Computed values

At the DFT (r2SCAN) level, Cu6 Mn3 Ni6 Sc1 (R3) shows a magnetization M of 0.8 μB/atom. At the DFT-PBEsol level, the (1 1 0) facet of Cr2 N2 Ti1 W1 (P4mm) (6.2 Å slab) shows a calculated VBM–CBM gap of 0.0 eV. At the DFT (r2SCAN) level, P_C in C1 Ge4 Si4 Sn1 (I-4m2) (site fraction 1/5) shows an energy of substitution of -3.1 eV. At the hybrid DFT (HSE06) level, a neutral Te vacancy (next to 2 Hf and 1 Zr) in a sheet of HfZrS2Te2 (36-atom cell, from the pure elements) (remark: doubtful: it includes the strain energy of another functional's geometry) shows a formation energy E_f of 2.7 eV. According to vdW-DF3-opt2, Na substituting for Li in RbLiMoO4 (Cc) (1 in 4) (remark: doubtful: it includes the strain energy of another functional's geometry) has an energy of substitution of 0.9 eV. According to r2SCAN+rVV10, As substituting for Se (site 4 of 4) in WMoSe4 (R3m) (1 in 16) has a lattice parameter a of 3.318 Å, a cell parameter along the c axis of 38.54 Å, a ⟨d⟩ from the doped site to its 3 NNs of 2.516 Å and a per-atom volume change ΔV/V_0 of -1.297 %. At the BEEF-vdW level, Mn_Cu in Cu1 O8 W2 Y1 (P2/c) (site fraction 1/4) shows a net spin magnetic moment per cell of 4 μ_B and a max. atomic spin moment m_s of 4.392 μ_B. At the DFT (r2SCAN) level, Pd6 Sn1 Te2 (I4mm) shows an average volume per atom of 19 Å^3/atom. According to DFT (r2SCAN), the (1 0 0) facet of Ga3 V5 (I-4m2) (7.3 Å slab) has a mean density of states in a window of roughly ±0.2 eV centred on E_F of 0.806 states/eV per atom. According to r2SCAN+SOC, a neutral Zr vacancy (5-fold site) in Zr5Sb3Se (P63/mcm) (36-atom cell, from the pure elements) (remark: doubtful: it includes the strain energy of another functional's geometry) has a formation energy E_f of 1.0 eV. At the DFT (r2SCAN) level, the (0 1 0) facet of ordered In0.5Al0.5S (Ima2) (9.0 Å slab) shows a CBM depth below vacuum of 3.1 eV. At the hybrid DFT (HSE06) level, the (1 1 0) facet of Ag4 La5 Sn1 (P4/mmm) (10.5 Å slab) shows a work function φ of 3.1 eV. At the r2SCAN+SOC level, Au1 Ba6 Pt2 (P-31m) shows a mean density of states in a window of roughly ±0.4 eV centred on E_F of 0.671 states/eV per atom. According to rev-vdW-DF2, C2 I6 Si1 Y6 (C2/m) has an average volume per atom of 28 Å^3/atom. According to rVV10, P_i^× in antimony phosphide (P-1) (36-site supercell) has a mean density of states in a window of roughly ±0.4 eV centred on E_F of 0.213 states/eV per atom. According to DFT-PBEsol, the (0 0 1) facet of Al2 Ba1 Pt1 (Cmcm) (11.0 Å slab) has a work function φ of 3.5 eV. At the DFT (r2SCAN) level, the (1 1 0) facet of Pd1 Pt8 (I4/mmm) (17.6 Å slab) shows a mean density of states in a window of roughly ±0.2 eV centred on E_F of 1.736 states/eV per atom. At the DFT (r2SCAN) level, Zn_Al in Al1 Pt2 (Pnma) (site fraction 1/8) shows a mean density of states in a window of roughly ±0.4 eV centred on E_F of 0.350 states/eV per atom. At the HSE12 level, the (0 1 0) facet of ordered Ta0.5Nb0.5Mo (Cmm2) (4.6 Å slab) (remark: doubtful: it includes the strain energy of another functional's geometry) shows a surface energy γ of 2.9 J m-2. At the hybrid DFT (HSE06) level, H4 K4 S3 Se1 (P1) shows a calculated VBM–CBM gap of 3.9 eV. At the TM level, In2 Lu3 O1 Sc3 (Fmm2) (remark: doubtful: it includes the strain energy of another functional's geometry) shows a Sc6In2O–Lu6In2O mixing energy (Fm-3m endmembers as reference) of 3.587 meV atom⁻¹. At the DFT-PBEsol level, Cr1 Hf5 N6 (P2/m) shows a lattice parameter a of 5.432 Å, a unit cell dimension b of 3.152 Å and a cell parameter along the c axis of 7.684 Å. At the N12 level, Al_Ge in Au7 Ge2 K4 (R-3m) (site fraction 1/4) (remark: doubtful: it includes the strain energy of another functional's geometry) shows an energy of substitution of 0.2 eV. At the r2SCAN+D3(BJ) level, an atomically thin sheet of copper sulphate (P21/m) (1-layer) (remark: not the ground state) shows a CBM depth below vacuum of 6.5 eV. According to MN12-SX, Si_Ir in A15 Nb3Ir (25% Si-doped) has a mean density of states in a window of roughly ±0.4 eV centred on E_F of 0.605 states/eV per atom. According to DFT (r2SCAN), C1 Ge1 Si2 (Cm) has a mean density of states in a window of roughly ±0.4 eV centred on E_F of 0.086 states/eV per atom. According to DFT-PBEsol, a neutral Mg vacancy in MgPdGa (I4mm) (27-atom cell) has a mean density of states in a window of roughly ±0.4 eV centred on E_F of 0.325 states/eV per atom. At the hybrid DFT (HSE06) level, the (0 0 1) facet of strontium orthosilicate (Fddd) (16.1 Å slab) shows an average nearest-neighbor distance of 1.873 Å, a height difference between the highest and lowest nuclei in the film of 14.45 Å and a minimum nearest-neighbour distance of 1.632 Å. According to DFT (LDA), a neutral C vacancy (next to 6 Nb) in TiNbCSn (P-3m1) (32-atom cell, from the pure elements) (remark: doubtful: it includes the strain energy of another functional's geometry) has a formation energy E_f of 2.5 eV. According to MS-PBEl, Zn substituting for Ge in CoNi5Ge2 (Pbam) (1 in 8) (remark: doubtful: it includes the strain energy of another functional's geometry) has an energy of substitution of 0.8 eV. According to DFT-PBEsol, V_Sb^× in P1 Sb2 Sc6 (P-62m) (27-site supercell) (remark: doubtful: the average over energy may be far from the value at the Fermi level itself, and can even change the other way) has a mean density of states in a window of roughly ±0.4 eV centred on E_F of 1.208 states/eV per atom. At the DFT (r2SCAN) level, Sn_Ga in Cu3 Ga1 Mg2 (P63/mmc) (16.7% Sn-doped) shows a lattice parameter a of 5.053 Å, a cell parameter along the c axis of 8.010 Å, a ⟨d⟩ from the doped site to its 6 NNs of 2.595 Å and a per-atom volume change ΔV/V_0 of 1.733 %.